DFT results

| compound | space group | case | theory | remark | formation enthalpy [eV] |
|---|---|---|---|---|---|
| K2CuP | Cmcm | neutral P vacancy, 32-atom cell, from the pure elements | HSE06 | doubtful: it includes the strain energy of another functional's geometry | 3.92 |
| trigonal W3VS5Se3 | P3m1, trigonal | neutral Se-site vacancy (site 3 of 3), 36-atom supercell, elemental reference states | SevenNet-l3i5 (machine-learned potential) | doubtful: it includes the strain energy of another functional's geometry | 1.92 |
| trigonal In2Al4P5Sb | P3m1, trigonal | neutral Al-site vacancy (site 1 of 4), 36-atom supercell, elemental reference states | r²SCAN | - | 2.25 |
| monoclinic ScInGa2N4 | C2/m, monoclinic | neutral Ga antisite on the Sc site, 32-atom supercell, elemental reference states | HSE06 | doubtful: it includes the strain energy of another functional's geometry | 4.05 |
| tetragonal Zr2TiGe2 | P4/mbm, tetragonal | neutral Zr-site vacancy, 30-atom supercell, elemental reference states | PBEsol | - | 3.66 |
| trigonal Ag2Ti2HfS6 | P-31m, trigonal | neutral S-site vacancy, 33-atom supercell, elemental reference states | PET-OMat-S (machine-learned potential) | - | 2.23 |
| trigonal InGa2Al3P6 | P3m1, trigonal | neutral In-site vacancy, 48-atom supercell, elemental reference states | PBEsol | doubtful | 3.35 |
| Sb2SSeTe | - | neutral Se vacancy in a sheet, 20-atom cell, from the pure elements | LDA | doubtful: it includes the strain energy of another functional's geometry | 1.46 |
| rhombohedral Mg2Zn3Al | R-3m, rhombohedral | neutral Al antisite on the Zn site, 24-atom supercell, elemental reference states | PBEsol | - | 0.26 |
| trigonal Y3PdIn5 | P31m, trigonal | neutral In-site vacancy (12-fold site), 27-atom supercell, elemental reference states | LDA | doubtful: it includes the strain energy of another functional's geometry | 2.04 |
| LaAu2GaSi | P4/nmm | neutral Si vacancy, 40-atom cell, from the pure elements | r²SCAN | - | 1.69 |
| trigonal Nb3Mo3CN5 | P3m1, trigonal | neutral Nb-site vacancy (site 3 of 3), 48-atom supercell, elemental reference states | PET-MAD-S 1.6 (machine-learned potential) | - | 1.04 |
| tetragonal FeAl3Si2 | I4cm, tetragonal | neutral Al-site vacancy (9-fold site), 24-atom supercell, elemental reference states | SevenNet-l3i5 (machine-learned potential) | - | 0.75 |
| tetragonal Fe4Pt5 | I4/mmm, tetragonal | neutral Pt-site vacancy (next to 6 Fe and 6 Pt), 27-atom simulation cell, Pt-rich chemical potentials | MACE-MPA-0 (machine-learned potential) | - | 1.71 |
| monoclinic Fe5Co3Pt8 | Pm, monoclinic | neutral Pt-site vacancy (site 6 of 8), 32-atom supercell, elemental reference states | MACE-MPA-0 (machine-learned potential) | - | 2.07 |
| cubic LaInF6 | Fm-3m, cubic | neutral La self-interstitial, 32-atom supercell, elemental reference states | LDA | doubtful: it includes the strain energy of another functional's geometry | -1.64 |